Q: What does DFT (PBE) give for GeSi5P2N6 (Pm) (remark: doubtful: the cell and its end members may not have kept one structure)?
A: The mixing enthalpy with respect to Pm GeSi5N8 and Pm GeSi5P8 is 157.9 meV per atom.